Calculated properties

AgLaO2 [R-3m, #166] by GGA-PBE -> calculated band gap 2.87 eV
TiHfSi4 (010) surface [Amm2, #38], 3.6 Å film by GGA-PBE -> mean nearest-neighbour distance 2.435 Å, slab thickness d between the centres of the outermost atoms 4.654 Å, shortest interatomic distance 2.345 Å